{"formula": "Cr1 Mo5 N8 Ti2", "sg": "P3m1", "xc": "PBEsol", "average DOS within approximately ±0.4 eV of the Fermi level [states/eV per atom]": 0.515, "near-E_F spin polarization [%]": 1.88, "largest local magnetic moment (spin contribution) [Bohr magnetons]": 0.190}
{"formula": "Cr1 F6 Nb1", "sg": "P4/mmm", "xc": "PBEsol", "average DOS within approximately ±0.4 eV of the Fermi level [states/eV per atom]": 0.372, "near-E_F spin polarization [%]": -25.62, "largest local magnetic moment (spin contribution) [Bohr magnetons]": 3.116}
{"formula": "Cu2 Ga7 Y3", "sg": "C2/m", "xc": "HSE06", "average DOS within approximately ±0.4 eV of the Fermi level [states/eV per atom]": 0.255}
{"formula": "Sr2Pd", "sg": "Pnma", "case": "(001) surface, 4.8 Å film", "xc": "PBEsol", "average DOS within approximately ±0.4 eV of the Fermi level [states/eV per atom]": 0.700}
{"formula": "Ag1 Ba2 Sb4 Zn3", "sg": "C222", "xc": "PBEsol", "average DOS within approximately ±0.4 eV of the Fermi level [states/eV per atom]": 0.242}
{"formula": "TiMo3N4", "sg": "P63/mmc", "case": "S substituting for N (next to 6 Mo), 1 in 16", "xc": "r2SCAN+D3(BJ)-ATM", "average DOS within approximately ±0.4 eV of the Fermi level [states/eV per atom]": 0.492}
{"formula": "Si2 Y3", "sg": "P4/mbm", "case": "neutral point defect V_{Si}, 30-atom simulation cell", "xc": "PBEsol", "average DOS within approximately ±0.4 eV of the Fermi level [states/eV per atom]": 0.869}
{"formula": "Cu1 In2 Ni2", "sg": "P3̄m1", "case": "point defect Co_{Cu}, site fraction 1/6", "xc": "PBEsol", "average DOS within approximately ±0.4 eV of the Fermi level [states/eV per atom]": 0.634, "near-E_F spin polarization [%]": -13.84, "largest local magnetic moment (spin contribution) [Bohr magnetons]": 1.770}
{"formula": "Co1 Ni1 Si1", "sg": "Pnma", "case": "point defect Mg_{Co}, site fraction 1/8", "xc": "PBEsol", "average DOS within approximately ±0.4 eV of the Fermi level [states/eV per atom]": 0.649}
{"formula": "C1 N5 Ta2 W4", "sg": "P3m1", "case": "neutral point defect V_{W} (site 1 of 4), 48-atom simulation cell", "xc": "r2SCAN+D3(BJ)-ATM+SOC", "average DOS within approximately ±0.4 eV of the Fermi level [states/eV per atom]": 0.293}
{"formula": "Ga4 Ir1 Pd3 Y2", "sg": "P4̄m2", "case": "point defect Pt_{Ir}, site fraction 1/4", "xc": "r2SCAN", "average DOS within approximately ±0.4 eV of the Fermi level [states/eV per atom]": 0.511}
{"formula": "cubic perovskite BaMoO₃", "sg": "Pm3̄m", "case": "point defect Ge_{Mo}, 14.3% Ge doping", "xc": "HSE06", "average DOS within approximately ±0.4 eV of the Fermi level [states/eV per atom]": 0.240}
{"formula": "In2 Na1 Ni2", "sg": "P1̄", "xc": "GAM", "average DOS within approximately ±0.4 eV of the Fermi level [states/eV per atom]": 0.680}
{"formula": "Cu3 Pd7", "sg": "C2/m", "case": "neutral point defect Hᵢ, 30-atom simulation cell", "xc": "HISS", "average DOS within approximately ±0.4 eV of the Fermi level [states/eV per atom]": 0.522}
{"formula": "C15 TiCr₂", "xc": "optB86b-vdW", "average DOS within approximately ±0.4 eV of the Fermi level [states/eV per atom]": 0.698}
{"formula": "Hf1 Nb2 Pd15 Si3", "sg": "Cmmm", "xc": "HSE12", "average DOS within approximately ±0.4 eV of the Fermi level [states/eV per atom]": 0.391}
{"formula": "L12-ordered Au₃Cu", "case": "point defect Ge_{Cu}, site fraction 1/8", "xc": "HSE06", "average DOS within approximately ±0.4 eV of the Fermi level [states/eV per atom]": 0.266}
{"formula": "Ga4 Ni1 Sr2 Zn3", "sg": "C222", "case": "point defect Pb_{Ga} (site 1 of 3), site fraction 1/12", "xc": "r2SCAN", "average DOS within approximately ±0.4 eV of the Fermi level [states/eV per atom]": 0.446}
{"formula": "C1 N2 Ta3", "sg": "P6̄m2", "case": "point defect O_{N} (site 1 of 2), site fraction 1/16", "xc": "r2SCAN", "average DOS within approximately ±0.4 eV of the Fermi level [states/eV per atom]": 0.322}
{"formula": "B11 TiAu", "case": "point defect Al_{Ti}, site fraction 1/16", "xc": "PBEsol", "average DOS within approximately ±0.4 eV of the Fermi level [states/eV per atom]": 0.628}
{"formula": "B4 Mn1 W2", "sg": "Immm", "xc": "BEEF-vdW", "average DOS within approximately ±0.4 eV of the Fermi level [states/eV per atom]": 0.456, "near-E_F spin polarization [%]": 1.95, "largest local magnetic moment (spin contribution) [Bohr magnetons]": 1.930}
{"formula": "Mg2 Rh3 W1", "sg": "P4/mmm", "case": "point defect Sn_{Mg}, site fraction 1/8", "xc": "r2SCAN+SOC", "average DOS within approximately ±0.4 eV of the Fermi level [states/eV per atom]": 0.531}
{"formula": "Sc1 Si1 Zr1", "sg": "P4/nmm", "case": "neutral point defect Zr_{Sc}, 24-atom simulation cell", "xc": "PBEsol", "average DOS within approximately ±0.4 eV of the Fermi level [states/eV per atom]": 0.824}
{"formula": "RuNiSi", "sg": "P3m1", "case": "Zn substituting for Ni (next to 3 Ni, 6 Ru and 5 Si), 1 in 12", "xc": "PBEsol", "average DOS within approximately ±0.4 eV of the Fermi level [states/eV per atom]": 0.597}